Computed values

Compound  System  Functional  Remark  Smallest-magnitude principal value of the ²⁷Al hyperfine tensor [MHz]  Intermediate-magnitude principal value of the ²⁷Al hyperfine tensor [MHz]  Largest-magnitude principal value of the ²⁷Al hyperfine tensor [MHz]
aluminum nitride (AlN)  substitutional Tc impurity at the Al site, charge +1, spin 1/2, about Cs symmetry, nucleus: Al with 4 N at 1.87 to 1.92 Å, 2.97 Å from the atom with the most spin, mean of 2 alike  HSE06  the isotropic part lacks core polarization  5.54  6.00  8.42